DFT results

triclinic Cu$_{2}$SnSiH$_{12}$ [P$\bar{1}$, no. 2] / r²SCAN / N(E) within ~0.4 eV of E$_{F}$: 0.122 states/eV per atom
trigonal BaIrRhO$_{6}$ [P312, no. 149] / r²SCAN / length of lattice vector a: 5.290 Å / c: 5.555 Å / D$_{calc}$: 6.519 g/cm3 / average distance from each atom to its closest neighbor: 2.028 Å / minimum first-shell coordination distance d$_{min}$ of O: 1.942 Å / distance from O to its farthest first-shell neighbor: 1.962 Å
Li2PtCl6 (lithium platinum chloride) [Fm-3m] / r²SCAN / average volume per atom: 23.8 Å³ per atom
monoclinic Zn$_{6}$SSe$_{2}$Te$_{3}$ [Pm, no. 6], biaxial ε$_{∥}$ = +1.5%, (001) plane / PBEsol / length of lattice vector a: 7.212 Å / b-axis lattice constant: 4.177 Å / c: 9.947 Å / D$_{calc}$: 5.348 g/cm3 / average distance from each atom to its closest neighbor: 2.464 Å / minimum first-shell coordination distance d$_{min}$ of Te: 2.593 Å